- ordered SnS$_{0.5}$Te$_{0.5}$ in Cm, (010) face, slab thickness = 8.5 Å: DFT-PBEsol average nearest-neighbor distance 2.725 Å, film thickness t from the outermost nuclear positions 6.514 Å, closest atom–atom distance 2.635 Å
- AgFeAs in P4/nmm, (001) face, slab thickness = 12.2 Å: DFT-PBE (remark: doubtful) average nearest-neighbor distance 2.483 Å, film thickness t from the outermost nuclear positions 10.05 Å, closest atom–atom distance 2.360 Å